Computed values

- Ni5Al3 [Cmmm], Au dopant on a Ni site (Au_{Ni}) (next to 6 Al and 6 Ni), 1 in 20: r2SCAN+rVV10 energy of substitution 0.80 eV
- ordered In0.5Al0.5P0.25Sb0.75 [P1], Bi dopant on a Sb site (Bi_{Sb}) (site 2 of 3), 1 in 12: LDA computed energy gap between occupied and unoccupied states 0.060 eV
- NaLiZnO2 [C2/m], (100) facet, 10.5 Å film: MACE-MPA-0+D3(BJ) (machine-learned potential) surface energy σ 0.88 J m-2
- Cu3Au5In [Imm2]: PET-MAD-S 1.6 (machine-learned potential) bulk elastic modulus 114 GPa
- Ba2V3O9 [P2_1]: GGA-PBEsol largest single-site spin moment (m_max) 0.713 Bohr magnetons
- Mn3Co2Ge3 [P6_3/mcm]: GGA-PBEsol crystal density 8.356 g cm⁻³, average nearest-neighbor distance 2.408 Å, lattice parameter along the a axis 6.868 Å, lattice parameter c 4.870 Å, Co–neighbour distance averaged over the 8 closest atoms 2.424 Å
- Ti3WAl2 [P4/mmm], neutral Ti-on-W antisite (Ti_{W}), 24-atom cell: SG4 density of states within about 0.4 eV of the Fermi energy 0.834 states/eV per atom
- YRu2Ga2B [P4/mmm], neutral Ru-on-Ga antisite (Ru_{Ga}), 24-atom cell, from the pure elements: OFR2 (remark: doubtful: it includes the strain energy of another functional's geometry) formation enthalpy 2.22 eV
- Fe5Sn [P-3m1]: HISS density of states within about 0.2 eV of the Fermi energy 0.183 states/eV per atom, spin polarisation in the vicinity of the Fermi level 20.78 %, largest single-site spin moment (m_max) 3.070 Bohr magnetons
- CaPb4S5 [I4/m], neutral interstitial Pb (Pb_{i}), 30-atom cell, from the pure elements: r2SCAN+rVV10 formation enthalpy 3.23 eV
- MgRuO4 [P2_1/c]: r²SCAN formation energy per atom -1.54 eV atom⁻¹
- Zn2In3 [P4/mbm], (100) facet, 14.4 Å film: GGA-PBEsol density of states within about 0.2 eV of the Fermi energy 0.395 states/eV per atom
- KLiZnO2 [C2/m], Fe dopant on a Zn site (Fe_{Zn}), 1 in 6: PBE0 (remark: doubtful) computed widest DOS gap near the Fermi level EF 2.973 eV
- CoNiB [Fdd2], Fe dopant on a Co site (Fe_{Co}), 1 in 8: r²SCAN lattice parameter along the a axis 7.874 Å, cell length b 9.293 Å, lattice parameter c 6.086 Å, mean dopant–neighbour distance over the 4 closest atoms 2.080 Å, change in average atomic volume 1.181 %
- TlIn4I5 [Immm], (100) facet, 7.2 Å film: WC (remark: doubtful: it includes the strain energy of another functional's geometry) surface energy σ 0.23 J m-2
- SrCaAuAl [Amm2], (110) facet, 6.2 Å film: r2SCAN+D3(BJ)+SOC work function Φ 3.10 eV
- Hf6CN2 [P-31m], (11-20) facet, 8.3 Å film: HSE06 (remark: doubtful) density of states within about 0.2 eV of the Fermi energy 0.611 states/eV per atom
- BeH2 [I-42d]: HSE06 lattice parameter along the a axis 4.010 Å, lattice parameter c 6.046 Å, crystal density 0.754 g cm⁻³, average nearest-neighbor distance 1.425 Å, shortest interatomic distance 1.425 Å; vs lab value: BeH2 (amorphous): density = 0.65 g/cm³ (298 K)
- Cs2PbCl6 [P-3m1]: r²SCAN (remark: doubtful) harmonic mean of the directional hole effective masses 2.478 m_e
- Mg3Ga [R-3m], (10-11) facet, 10.4 Å film: r²SCAN (remark: doubtful: the cells may differ in a second way, such as a distortion that only some of them made, so their differences needn't come from the stated change) surface energy σ 0.66 J m-2
- Mg4Pt3 [R-3m], (0001) facet, 21.2 Å film: WC (remark: doubtful) density of states within about 0.2 eV of the Fermi energy 0.341 states/eV per atom
- ZrNb2Te6 [C2/m], 2D slab, 2 layers: HSEsol work function Φ 4.99 eV
- AgZnGaTe3 [Cm], (010) surface, 4.3 Å film: HSE06 computed Eg^dir 2.572 eV
- Au3Ag2In [P-6m2], (11-20) facet, 7.4 Å film: HSE12s computed Eg 0.00 eV
- chalcopyrite AgGaS2 [I-42d], In substituting for Ga, 25% In: CAM-B3LYP computed widest DOS gap near the Fermi level EF 4.806 eV, computed energy gap between occupied and unoccupied states 4.806 eV; vs lab value: undoped AgGaS2 (chalcopyrite, I-42d): band gap = 2.6 eV (direct, approximate)
- ordered Cd0.8Hg0.2Se0.2Te0.8 [Imm2], (100) facet, 4.5 Å film: HSE06 ionization potential (IP) 5.87 eV
- Ca5As4P4 [C2/m]: r2SCAN-L harmonic mean of the directional hole effective masses 0.651 m_e
- TiN, Na dopant on a Ti site (Na_{Ti}), 1 in 27: MN15-L density of states within about 0.4 eV of the Fermi energy 0.341 states/eV per atom
- LaY2AlO6 [Pmn2_1], Ca dopant on a La site (Ca_{La}), 1 in 4: r²SCAN energy of substitution 3.03 eV
- Al2Si2P3Br3 [P31m], 2D slab, 3 layers: sX-LDA (remark: doubtful) ionization potential (IP) 6.58 eV
- FeCoAl2 [Fm-3m], (110) facet, 10.0 Å film: r²SCAN net spin moment 0.46 Bohr magnetons per atom
- Rb2RhF6 [P-3m1], neutral Rb vacancy defect (Vac_{Rb}), 27-atom cell, from the pure elements: GGA-PBEsol formation enthalpy 4.92 eV